DFT results

| Crystal | Symmetry | System | Method | Remark | Result | experimental value |
|---|---|---|---|---|---|---|
| Pt2Pd4B | Fddd, No. 70 | indium dopant on a palladium site (In(Pd)), on 1 of 16 sublattice sites | DFT (r2SCAN) | - | cell length a 5.822 angstrom; unit-cell parameter b 7.957 angstrom; unit-cell parameter c 17.30 angstrom; average nearest-neighbor distance at the doped site 2.578 angstrom; volumetric strain based on volume per atom 1.240 % | - |
| BaAu2Sn2 | P4/nmm, No. 129 | (1 0 0) surface, 4.8 Å thin film | DFT (PBEsol) | doubtful | mean density of states in a window of roughly ±0.2 eV centred on EF 0.514 states/eV per atom | - |
| TaPt2SSe5 | Cm | neutral Pt vacancy (next to 1 S and 5 Se), 36-atom cell | r2SCAN+rVV10 | - | mean density of states in a window of roughly ±0.4 eV centred on EF 0.264 states/eV per atom | - |
| Zn4Se3Te | I-42m | - | r2SCAN-L | - | mean atomic volume 24.3 Å3/atom | - |
| KB2BiO6 | P-1 | - | DFT (r2SCAN) | - | mean atomic volume 13.5 Å3/atom | - |
| Fe5Co3Pd2 | C2/m, No. 12 | - | DFT (r2SCAN) | - | heat of formation -0.10 eV atom⁻¹ | - |
| GaBi2 | I4/mmm, No. 139 | (1 1 0) surface, 13.2 Å thin film | r2SCAN+SOC | - | mean density of states in a window of roughly ±0.2 eV centred on EF 0.410 states/eV per atom | - |
| Ca2SnS4 | Ama2, No. 40 | neutral sulfur-site vacancy (V(S)) (site 3 of 3), supercell of 28 atoms | DSH | - | calculated largest energy gap near the Fermi level 3.459 eV; calculated energy gap between occupied and unoccupied states 3.459 eV | undoped Ca2SnS4 (orthorhombic): band gap 2.32 eV |
| CrRh7 | Fm-3m | neutral O interstitial, 32-atom cell, Rh-rich | optPBE-vdW | doubtful: it includes the strain energy of another functional's geometry | formation energy 0.98 eV | - |
| Sr2Ca2Mg2P2BiSb | Cm | - | hybrid DFT (HSE06) | - | heat of formation -1.07 eV atom⁻¹ | - |
| ordered Cd0.2Hg0.2Mg0.6Se | Cm, No. 8 | - | DFT (r2SCAN) | - | median optical excitation energy 5.868 eV | - |
| ZrCu4Al8 | Immm, No. 71 | neutral interstitial carbon (C(i)), supercell of 26 atoms | r2SCAN+SOC | - | mean density of states in a window of roughly ±0.4 eV centred on EF 0.291 states/eV per atom | - |